* ordered Cd₀.₈Zn₀.₂S (R3m): r2SCAN calculated density 4.64 g/cc, E_hull (compound itself excluded from the hull) 24 meV atom⁻¹, cohesive energy 2.86 eV/atom
* NbNi₂B₂ (I4/mmm): r2SCAN calculated density 7.98 g/cc, E_hull (compound itself excluded from the hull) 13 meV atom⁻¹, cohesive energy 6.18 eV/atom, Fermi-level density of states 0.42 per eV per atom
* Ni₃Cu₅ (R3̄m): r2SCAN calculated density 9.26 g/cc, E_hull (compound itself excluded from the hull) 14 meV atom⁻¹, cohesive energy 4.16 eV/atom, Fermi-level density of states 0.54 per eV per atom
* Pd₂Te (Cmc2₁): r2SCAN calculated density 10.14 g/cc, E_hull (compound itself excluded from the hull) 63 meV atom⁻¹, cohesive energy 3.77 eV/atom, Fermi-level density of states 0.48 per eV per atom
* Ti2TaTl (P4/mmm): r2SCAN calculated density 10.76 g/cc, E_hull (compound itself excluded from the hull) 15 meV atom⁻¹, cohesive energy 4.89 eV/atom, Fermi-level density of states 0.74 per eV per atom
* K₄ZnF₆ (R3̄c): r2SCAN calculated density 3.08 g/cc, E_hull (compound itself excluded from the hull) 10 meV atom⁻¹, cohesive energy 3.81 eV/atom
* Sc3TaN4 (R-3m): r2SCAN calculated density 6.97 g/cc, E_hull (compound itself excluded from the hull) 69 meV atom⁻¹, cohesive energy 6.86 eV/atom, Fermi-level density of states 0.20 per eV per atom
* Nd₄HgS₂ (Cmcm): r2SCAN calculated density 7.17 g/cc, E_hull (compound itself excluded from the hull) 3 meV atom⁻¹, Fermi-level density of states 0.62 per eV per atom
* Nb3Al2 (P4/mbm): r2SCAN calculated density 6.46 g/cc, E_hull (compound itself excluded from the hull) 36 meV atom⁻¹, cohesive energy 5.63 eV/atom, Fermi-level density of states 0.37 per eV per atom
* Ta₃Al (Cmcm): r2SCAN calculated density 13.64 g/cc, E_hull (compound itself excluded from the hull) 38 meV atom⁻¹, cohesive energy 7.06 eV/atom, Fermi-level density of states 0.40 per eV per atom
* Sr2Cu2ZrSe5 (C2/m): r2SCAN+rVV10 calculated density 5.69 g/cc, E_hull (compound itself excluded from the hull) -2 meV atom⁻¹, cohesive energy 4.65 eV/atom
* LaBi₂O₄I (P4/mmm): r2SCAN+rVV10 calculated density 8.05 g/cc, E_hull (compound itself excluded from the hull) -66 meV atom⁻¹, cohesive energy 4.88 eV/atom
* Sr3ScRhO6 (R-3c): r2SCAN+rVV10 calculated density 5.70 g/cc, E_hull (compound itself excluded from the hull) -58 meV atom⁻¹, cohesive energy 5.89 eV/atom
* La2BiN (P4/nmm): r2SCAN calculated density 7.45 g/cc, E_hull (compound itself excluded from the hull) -45 meV atom⁻¹, cohesive energy 5.23 eV/atom, Fermi-level density of states 0.06 per eV per atom
* Na₄Ni(PO₄)₂ (P2₁/c): r2SCAN+U calculated density 2.90 g/cc, E_hull (compound itself excluded from the hull) 24 meV atom⁻¹
* ordered Na₀.₅Li₁.₅SrCd₆ (P6̄m2): r2SCAN calculated density 6.01 g/cc, E_hull (compound itself excluded from the hull) 35 meV atom⁻¹, cohesive energy 1.47 eV/atom, Fermi-level density of states 0.48 per eV per atom
* TiV₂C₂ (Immm): r2SCAN calculated density 5.22 g/cc, E_hull (compound itself excluded from the hull) 10 meV atom⁻¹, cohesive energy 6.57 eV/atom, Fermi-level density of states 0.36 per eV per atom
* TlBi25O39 (P1): r2SCAN+rVV10 calculated density 9.49 g/cc, E_hull (compound itself excluded from the hull) 9 meV atom⁻¹, cohesive energy 4.04 eV/atom
* MnFeB₂ (Pmc2₁): r2SCAN calculated density 6.61 g/cc, E_hull (compound itself excluded from the hull) 19 meV atom⁻¹, cohesive energy 5.43 eV/atom, Fermi-level density of states 0.46 per eV per atom
* double perovskite Ba₂LuTaO₆: r2SCAN+U calculated density 8.19 g/cc
* Hf₂CN (R3̄m): r2SCAN calculated density 13.19 g/cc, E_hull (compound itself excluded from the hull) 9 meV atom⁻¹, cohesive energy 7.84 eV/atom, Fermi-level density of states 0.22 per eV per atom
* SrRh₂Sn₂ (P4/nmm): r2SCAN+rVV10 calculated density 8.06 g/cc, E_hull (compound itself excluded from the hull) -29 meV atom⁻¹, cohesive energy 4.79 eV/atom, Fermi-level density of states 0.48 per eV per atom
* RbAgPS₃ (P2₁/c): r2SCAN calculated density 3.31 g/cc, E_hull (compound itself excluded from the hull) -21 meV atom⁻¹, cohesive energy 3.36 eV/atom
* Nd₃Au₃Bi₄ (I4̄3d): r2SCAN+rVV10 calculated density 11.60 g/cc, E_hull (compound itself excluded from the hull) -67 meV atom⁻¹
* wurtsalt ZnZrN₂: r2SCAN+rVV10 calculated density 6.27 g/cc, E_hull (compound itself excluded from the hull) -53 meV atom⁻¹, cohesive energy 5.48 eV/atom
* Cu₂CdSn₃S₈ (R3̄m), no spin: r2SCAN calculated density 4.61 g/cc, cohesive energy 3.52 eV/atom
* Fe3Si (Fm-3m): r2SCAN calculated density 7.31 g/cc, E_hull (compound itself excluded from the hull) 15 meV atom⁻¹, cohesive energy 4.87 eV/atom, Fermi-level density of states 0.69 per eV per atom; vs experimental value: density = 7.25 g/cm³ (D0_3, from lattice parameters)
* BaCuTeF (P4/nmm): r2SCAN+rVV10 calculated density 6.40 g/cc, E_hull (compound itself excluded from the hull) -13 meV atom⁻¹, cohesive energy 4.60 eV/atom
* HfCrSi (Pnma): r2SCAN calculated density 9.05 g/cc, E_hull (compound itself excluded from the hull) -28 meV atom⁻¹, cohesive energy 5.46 eV/atom, Fermi-level density of states 0.53 per eV per atom
* SrCu₄Sn₂ (I4/mcm): r2SCAN calculated density 7.43 g/cc, E_hull (compound itself excluded from the hull) 34 meV atom⁻¹, cohesive energy 3.65 eV/atom, Fermi-level density of states 0.29 per eV per atom
* RbTlTiO₃ (Pnma): r2SCAN+rVV10 calculated density 5.48 g/cc, E_hull (compound itself excluded from the hull) 36 meV atom⁻¹, cohesive energy 5.12 eV/atom
* Ba2TiO4 (P21/c): r2SCAN+rVV10 calculated density 5.25 g/cc, E_hull (compound itself excluded from the hull) 9 meV atom⁻¹, cohesive energy 6.31 eV/atom; vs experimental value: density = 5.3 g/cm³ (pycnometric)